Computed values

| formula | system | functional | remark | isotropic ⁶⁷Zn hyperfine coupling [MHz] | principal ⁶⁷Zn hyperfine value (smallest in size) [MHz] | principal ⁶⁷Zn hyperfine value (middle in size) [MHz] | principal ⁶⁷Zn hyperfine value (largest in size) [MHz] |
|---|---|---|---|---|---|---|---|
| amorphous gallium-zinc oxide (1:5 Ga:Zn) | Zn atom (neighbours O at 1.94, 2.03, 2.05 and 2.18 Å; nearest metal Zn at 2.94 Å; 5.17 Å from the defect) at an O vacancy holding one H (charge 0; as H on metal; the missing O was bonded to 2 Ga and 1 Zn; nearest metals Ga at 1.8 Å, Ga at 1.8 Å, Zn at 1.9 Å, Zn at 3.3 Å and Zn at 3.4 Å) | r²SCAN | not checked against measurements; a learned potential made the glass; it may ionize in a larger cell; the isotropic part lacks core polarization; this form is never the stable one in HSE06 | 12.3 | 11.6 | 11.8 | 13.5 |
| amorphous gallium-zinc oxide (1:1 Ga:Zn) | Zn atom (neighbours O at 1.90, 1.95 and 2.04 Å; nearest metal Ga at 2.68 Å; 2.38 Å from the defect) at an O vacancy (charge +1; the missing O was bonded to 2 Ga and 1 Zn; nearest metals Ga at 1.6 Å, Ga at 2.0 Å, Zn at 2.4 Å, Zn at 3.1 Å and Zn at 3.2 Å) | HSE06 on r2SCAN geometries | not checked against measurements; a learned potential made the glass; the isotropic part lacks core polarization; this form is never the stable one in HSE06 | 145 | 132 | 135 | 169 |